DFT results

CaCu3Ge [P4mm]; DFT-r2SCAN; density 5.955 g/cm³; mean distance to the nearest neighbour 2.534 Å; lattice constant a 4.182 Å; lattice constant c 4.838 Å; mean distance from the Cu site to its first shell of neighbours 2.676 Å
W3Ta2Nb [Amm2]; PET-MAD-S 1.6 (machine-learned potential); bulk modulus 176 GPa